## β-Ga2O3 (010) surface without adsorbates, O atom (bonded to C; O-C 1.13 Å) of intact adsorbed Mo(CO)6, surface coverage 0.73 nm⁻²
r2SCAN ΔSCF on r2SCAN+rVV10 geometries results
remark: its lab check passed, but had no case like this; the surface is metastable, as it has a lower form; less sure, as electrons probably drifted into a level that the hole pulls down
EB(O 1s) (adsorbate-free surface E_vac = 0, calibrated to one experimental line): 540.41 eV
EB(O 1s) − EB(substrate O 1s): 4.07 eV
final-state contribution to the O 1s core-level shift relative to the substrate peak: 0.41 eV

## bare GaSb(110), reaction As(CH3)3(g) → As(CH3)2* + CH3* (dissociative adsorption; As(CH3)2 goes to the Sb atom and CH3 to the Ga atom) at two bonded surface atoms (bare Ga and bare Sb), 1.58 nm² surface cell
r2SCAN+rVV10 results
ZPE correction to the activation barrier, relative to the adsorbed state: -0.07 eV
zero-point vibrational contribution to the energy of the activated complex, relative to the separated reactants: -0.01 eV
change in the pre-reaction adsorption energy on including ZPE: 0.05 eV

## CH3CH2CH3 on the Co/Si-terminated (110) surface of CoSi2
rev-vdW-DF2 results
remark: this method missed its lab check on binding energies
G_ads (harmonic), 10 Pa, 200 °C: 0.71 eV
G_ads (harmonic), 10 Pa, 300 °C: 0.92 eV
G_ads (harmonic), 10 Pa, 400 °C: 1.14 eV

## amorphous multicomponent oxide with In, Ga and Zn cations in a mole ratio of 3:1:1, O atom (of a hydroxyl; neighbours In at 2.18 Å (which has 6 O), In at 2.21 Å (6 O), In at 2.44 Å (6 O); H at 0.994 Å; 0.99 Å from the defect) at interstitial H (charge +1; as a hydroxyl; nearest metals Zn at 2.2 Å, In at 2.4 Å, In at 2.6 Å, Ga at 2.6 Å and In at 2.9 Å)
LAK with a full core hole on r2SCAN geometries results
remark: such values missed their lab check; a learned potential made the glass
ΔE_onset (O K-edge XAS, relative to the same atom without the defect): 1.97 eV
O K-edge absorption centroid shift relative to the same atom without the defect: 1.24 eV

## Ta2C (space group No. 164), Zn in an interstitial position (Zn_i)
DFT-r2SCAN results
partial charge on zinc from Bader analysis: -1.32 e
magnetic moment on the Zn atom: 0 Bohr magnetons
relaxation volume: 16.9 Å^3
shortest Zn-Ta interatomic distance: 2.36 angstrom
shortest Zn-C interatomic distance: 2.52 angstrom

## interstitial Cl in amorphous In-Ga oxide (In:Ga = 1:2), at a site where it rests at charge -1 as a chloride ion, with Cl bonded to Ga at 2.62 Å, In at 2.81 Å, In at 2.83 Å, Fermi level at the conduction band minimum, against ½Cl2
HISS results
remark: a learned potential made the glass; not checked against measurements; one site in one model
energy of formation for charge state -1: -1.11 eV

## monoclinic ZrO2 (space group P21/c), Au on Zr's site, charge -1, atom: O with 3 Zr at 2.05 to 2.18 Å, 3.0 Å from the defect
r2SCAN ΔSCF results
remark: such values missed their lab check
O 1s binding energy shift with respect to the corresponding site in the pristine bulk: -0.91 eV
O 1s core-level shift with respect to the site-averaged pristine bulk value: -0.69 eV
initial-state O 1s binding-energy shift with respect to the corresponding site in the pristine crystal: -0.84 eV
final-state relaxation contribution to the O 1s BE shift from the perfect-lattice value at the same site: -0.07 eV

## gaseous PdO(OH), name: hydroxooxopalladium
binary-encounter-Bethe (BEB) theory on G0W0 levels//ωB97X-D3(BJ) results
remark: not checked against measurements
maximum total electron-impact ionization cross section: 9.39 Å²
electron energy at the peak of the ionisation cross section: 90 eV

## interstitial N2 molecule in a-InGaO with In:Ga = 1:1, mean across sites adjacent to voids
r2SCAN + transition-state theory results
remark: a learned potential made the glass; not checked against measurements; a lower hop is often missed; one hop doesn't show how mobile it is
decimal logarithm of the lowest-barrier N2 hopping rate per second at 100 °C, charge 0: -15.4
decimal logarithm of the lowest-barrier N2 hopping rate per second at 250 °C, charge 0: -7.4
decimal logarithm of the lowest-barrier N2 hopping rate per second at 400 °C, charge 0: -3.0

## Ni occupying an Al site at the coincidence-site-lattice Σ3 (112)[1-10] symmetric tilt boundary in L1_2 Al3Sc, on the Al site under the strongest compression, 1 solute/1.64 nm²
DFT-r2SCAN results
remark: not checked against measurements
E_seg vs. substitutional solute in bulk Al3Sc (E_seg < 0: segregation favored): -0.21 eV

## amorphous InZnO_x (In/Zn = 1/5), Zn atom (bonded to 4 O; to 5 O without the defect; 2.28 Å from the defect) at interstitial H (charge +1; as a hydroxyl; nearest metals Zn at 2.3 Å, Zn at 2.4 Å, Zn at 2.8 Å, Zn at 2.8 Å and Zn at 2.8 Å)
DFT-r2SCAN results
remark: such values missed their lab check; a learned potential made the glass
⁶⁷Zn quadrupolar coupling constant C_Q: 26.8 MHz
ηQ: 0.34

## H-terminated Si(100)-(2×1) (one H per dimer atom), etch step (*Si)2(*SiH)Si• + NF3(g) → (*Si)2(*SiH)SiF + NF2(g) (the dangling bond taking F from NF3), 1.18 nm² surface cell
transition-state theory on r2SCAN+rVV10 results
remark: this method missed its lab check on barriers; semilocal DFT tends to lower or remove radicals' barriers
log10 of the rate of passage through the TS in s⁻¹ per free site from the gas-phase reactant at 1 Torr and 25 °C: 3.0
log10 of the rate of passage through the TS in s⁻¹ per free site from the gas-phase reactant at 1 Torr and 250 °C: 3.1
log10 of the rate of passage through the TS in s⁻¹ per free site from the gas-phase reactant at 1 Torr and 600 °C: 3.3
log₁₀ of the surface reaction rate constant k (s⁻¹) from the adsorbed state at 25 °C: 10.9
log₁₀ of the surface reaction rate constant k (s⁻¹) from the adsorbed state at 250 °C: 11.7

## Ta(NMe2)5 adsorbed on amorphous HfO2 with 6.7 F per nm², adsorbed as the whole molecule, 0.84 per square nanometre
rev-vdW-DF2//r2SCAN+rVV10 results
remark: not checked against measurements; one small patch, and a learned potential made the glass; the surface is metastable, as it has a lower form; a bond of the surface opens
adsorption energy E_ads (negative = exothermic): -1.32 eV

## initially bare Al(111), then modified (added O: 4.8 per nm²), recoil ejection of O from the surface, kick along the outward normal to the O atom, which has 3 O-Al bonds to the surface and lies 0.01 Å below the highest atom, 0.83 nm² cell at 0 K, one trajectory after a recoil of 9.763 eV
r2SCAN molecular dynamics results
E⊥(O) at t = 5.07 fs: 8.51 eV
E⊥(O) at t = 10.79 fs: 5.87 eV
E⊥(O) at t = 16.62 fs: 3.81 eV
E⊥(O) at t = 25.4 fs: 2.48 eV
E⊥(O) at t = 36 fs: 1.76 eV
E⊥(O) at t = 46.19 fs: 1.37 eV

## alpha-Al2O3 (space group R-3c), La on Al's site next to a vacancy of O, in its lowest form at each charge
DFT-r2SCAN results
remark: not checked against measurements
defect relaxation volume in charge state +1 at EF = E_VBM: 14.2 Å^3
trace of the relaxation volume tensor for q = +1, EF at the CBM: 22.1 Å^3

## AlN, Ta replacing Al (Ta_Al), spin magnetic moments of 1 and 2 μB in charge states +1 and 0, respectively
DD-r2SCAN results
total mass-weighted distortion ΔQ (+1/0): 1.88 amu^½ Å
maximum displacement of any atom between the q = +1 and q = 0 geometries: 0.12 angstrom

## gaseous SnS2, name: tin disulfide
binary-encounter-Bethe (BEB) theory on G0W0 levels//ωB97X-D3(BJ) results
remark: not checked against measurements
k_ion (Maxwellian electrons, kBT = 2 eV): 6.2e-16 m³/s
k_ion (Maxwellian electrons, kBT = 3 eV): 4.5e-15 m³/s
k_ion (Maxwellian electrons, kBT = 5 eV): 2.5e-14 m³/s
k_ion (Maxwellian electrons, kBT = 10 eV): 1.1e-13 m³/s

## single Ni adatom on monolayer h-BN under 1.5% of biaxial tension
r2SCAN+rVV10 results
adatom–N bond length (shortest) at the most stable site: 1.83 angstrom
zad − z_top(clean) at the lowest-energy site: 1.78 angstrom
Bader charge at the lowest-energy site: 0.18 e
adatom local spin magnetic moment, magnitude, by Hirshfeld analysis at the energetically most favourable site: 0.00 Bohr magnetons

## Si2H6 adsorbed on Si-terminated C54-TiSi2(111) precovered with 3.9 (Cp) per nm², 1.82 nm² cell
rev-vdW-DF2 results
remark: the layer has a lower arrangement that the search missed
Bader net charge Q_ads: -0.01 e
ΔWF on adsorption: 0.05 eV
ω_max of the adsorbate (harmonic): 2181 cm-1

## alpha-quartz SiO2 (space group P3221), Hf on Si's site next to S on O's site, charge +1, spin 1/2, about C1 symmetry, nucleus: O with 1 Si at 1.61 Å and 1 Hf at 1.93 Å, 2.81 Å from the atom with the most spin
DFT-HSE06 results
smallest-magnitude principal value of the ¹⁷O hyperfine tensor: -9.86 MHz
intermediate-magnitude principal value of the ¹⁷O hyperfine tensor: -10.0 MHz
¹⁷O A-tensor eigenvalue of largest magnitude: -26.2 MHz
A_iso^core(¹⁷O): 4.19 MHz

## anatase TiO2 supercell of 16 formula units with 2 La and 1 W substituting for Ti, lowest-energy configuration found, zero stress, space group P1, axes of the ideal anatase cell with a ≤ b
PBEsol on r2SCAN+rVV10 geometries results
remark: this method missed its lab check
electronic contribution to the permittivity along a: 6.17
optical dielectric constant along the b axis: 6.01
ε∞ along c: 5.57

## (0001) surface of β-Si3N4 with 6.0 NH2 nm⁻² and 6.0 NH nm⁻², etch step (*N)2(*NH)Si(NH2) + HF(g) + HF(g) → (*N)(*NH)SiF(NH2) + *NH + HF(g) (HF breaking the Si-N back bond (to *N), with a second HF as the proton's relay), 1.50 nm² surface cell
transition-state theory on RPBE//r2SCAN+rVV10 results
remark: r2SCAN+rVV10 missed its lab check on barriers; a higher saddle may lie on the way; the products lie above the transition state; the saddle covers only a later part of the step
log10 k (k in s⁻¹) at 25 °C, starting from the adsorbed state: -25.0
log10 k (k in s⁻¹) at 250 °C, starting from the adsorbed state: -8.9
log10 k (k in s⁻¹) at 600 °C, starting from the adsorbed state: -0.3

## vacant oxygen site near the boundary between the Al2O3 overlayer and gallium-terminated GaAs(001), 5.9 Å into the amorphous Al2O3 from interface 2, the lower cation-terminated (001) face of GaAs against Al2O3, at a site bonded to 3 Al
DFT-HSE06 results
remark: one site in one model; one charge is only metastable; includes a wider rearrangement of the stack; a lower structure may be missing; this method missed its lab check; includes rebonding
Franck–Condon (vertical) charge transition level, +1 → +2, above the GaAs valence band edge: -0.06 eV
ionic relaxation energy in charge state +2 after a vertical transition from charge state +1: 2.33 eV
mass-weighted distortion ΔQ (+2/+1): 10.8 amu^½ Å

## GaN(0001) with three F for every four top Ga atoms, ligand transfer F* + Hhfac → hfac* + HF, which hands hfac to a top Ga atom (originally bonded to 3 N and 3 F), 1.40 nm² surface cell
r2SCAN+rVV10 results
remark: the polar slab has an unscreened field
zero-point contribution to the energy of the transition state above the separated reactants: -0.05 eV

## As dangling bond backed by one each of As, Ga and In, with an Br atom added, near the interface of Al2O3 on As-terminated In0.5Ga0.5As(001), 0.9 Å into the In0.5Ga0.5As from its upper (001) interface with Al2O3, arsenic-terminated (interface 1)
DFT-HSE06 results
remark: one site in one model; the carrier is trapped on other atoms nearby; the site was built around H, so may be tight; a lower structure may be missing; the passivant also bonds to other atoms; not checked against measurements
binding energy of Br relative to a free Br atom (positive if bound), charge state 0 before and after binding: 2.02 eV
binding energy of Br in the p-type limit (EF at the In0.5Ga0.5As VBM, free-atom reference, positive if bound): 2.02 eV

## V_Si near the polar-face nitrided SiO2–4H-SiC interface, 3.8 Å into the 4H-SiC from interface 2, the C face, (000-1), of 4H-SiC against nitrided SiO2, at a site bonded to 4 C
DFT-HSE06 results
remark: one site in one model; this method missed its lab check
vertical charge transition level (charge -2 to -3) above the valence-band maximum of 4H-SiC: 3.25 eV
ionic relaxation energy in charge state -3 after a vertical transition from charge state -2: 0.42 eV
vertical charge transition level (charge -3 to -2) above the valence-band maximum of 4H-SiC: 2.44 eV
ionic relaxation energy in charge state -2 after a vertical transition from charge state -3: 0.38 eV
mass-weighted distortion ΔQ (-2/-3): 1.0 amu^½ Å

## cubic In2O3 (space group Ia-3) in which P replaces 3.12% of the In atoms (9.5×10²⁰ cm⁻³), neutral dopant in a periodic supercell, site coordinated by 6 O, undoped r2SCAN lattice parameters, site symmetry 2, without SOC
DFT-r2SCAN results
remark: not checked against measurements
number of conduction-band electrons per donor: 2

## Ru2Al3 (space group No. 139), vacancy-mediated migration of Nb, solute Nb substituted for Ru plus an Ru vacancy as the starting pair, whose minimum-energy configuration has Nb on the Al site, rich conditions bounded by the pure elements or by vacancies forming spontaneously, ignoring competing phases
PBEsol on r2SCAN geometries results
remark: the same calculation in r2SCAN missed its lab check; an upper bound; diffusion in real samples may be far faster
Ea for diffusion, equilibrium cv, Ru-rich: 5.41 eV
Ea for diffusion, equilibrium cv, Al-rich: 3.73 eV

## hexagonal La2O3 (space group No. 164), Ni replacing La (Ni_La), spin-polarized, total moment 2 μB at charge state -1 and 1 μB at charge state -2, not the lowest-energy structure but a metastable one at charge state -2
HISS results
remark: it has rearranged away from the named sites; one vibration describes it poorly; the host also self-traps holes; such values missed their lab check
0 K emission peak width (FWHM) for capture of a VBM hole by the -2 charge state: 0.41 eV

## bixbyite In2O3 (space group Ia-3), Mg on In's site next to a vacancy of In, on the In site with 6 O neighbours at a mean 2.18 Å and the In site with 6 O neighbours at a mean 2.19 Å, net spin 0 μB at charge -2 and 1 μB at charge -3, in a metastable form at charge -2
DD-r2SCAN results
remark: one charge is never the lowest (negative U); a lower electronic state was found; the pair isn't bound at some charges; one vibration describes it poorly; the host also self-traps holes; such barriers missed their lab check, and real ones can be far lower
classical hole trapping barrier from configuration-coordinate potential energy curves, defect charge -3 before capture: 0.06 eV

## GaAs, Ga antisite on the As site (Ga_As), spin magnetic moments of 1 and 0 μB in charge states -1 and -2, respectively
HISS results
total mass-weighted distortion ΔQ (-1/-2): 2.38 amu^½ Å
maximum displacement of any atom between the q = -1 and q = -2 geometries: 0.13 angstrom

## amorphous multicomponent oxide with In, Ga and Zn cations in a mole ratio of 1:4:1, In atom (bonded to 6 O; 3.96 Å from the defect) at an O vacancy (charge 0; the missing O was bonded to 2 Ga; nearest metals Ga at 1.7 Å, Ga at 1.7 Å, Zn at 2.7 Å, Ga at 2.9 Å and Zn at 3.1 Å)
LAK on r2SCAN geometries results
remark: such values missed their lab check, which had only other elements; a learned potential made the glass
¹¹⁵In quadrupolar coupling constant C_Q: 254 MHz